Calculated properties

When the etch step (*O)SiF3 + H2O(g) → *OH + SiF3(OH)(g) (H2O breaking the last Si-O back bond; once the site has reacted with 2 HF) on (101) face of α-cristobalite SiO2 carrying 4.9 NH2 per nm² (1.63 nm² slab model) is calculated with HSE06-D3(BJ)//r²SCAN+rVV10 (remark: not checked against measurements; a better way to the gas may need less; the surface is metastable, as it has a lower form), the E_des of the gaseous product is 0.82 eV.